Computed values

When orthorhombic Cd2Hg3S3Se2 (Imm2) is calculated with HISS, the theoretical smallest direct gap is 1.103 eV and the hole mass (harmonic mean over directions) is 0.238 m_e.

When the neutral H(i) defect in tetragonal V5Ga3 (I-4m2) (32-atom cell) is calculated with HSE06, the density of states within about 0.4 eV of the Fermi level is 0.417 states/eV per atom.

When the (110) surface of tetragonal TaNbW2 (P4/mmm) (11.3 Å film) is calculated with HSE06, the density of states within about 0.2 eV of the Fermi level is 0.657 states/eV per atom.

We ran PBEsol on Sc8RuCu2 (C2/m) and found that its bulk modulus is 81 GPa.